WICl2 in No. 5; r2SCAN+U+rVV10; theoretical minimum direct band gap 2.91 eV